r2SCAN+rVV10 on rescaled PBEsol geometries gives a kink in the step along [1-10] on the (110) surface of Ir in Fm-3m (unreconstructed, from the vicinal (10 11 -2) surface with kinks 10.8 Å apart and terraces 10.1 Å wide) (remark: this method missed its lab check; not converged with the slab's thickness or the k-mesh) an estimated mean separation of thermally excited kinks (25 °C, independent-kink approximation) of 150000 nm, an estimated mean separation of thermally excited kinks (200 °C, independent-kink approximation) of 870 nm and an estimated mean separation of thermally excited kinks (400 °C, independent-kink approximation) of 65 nm.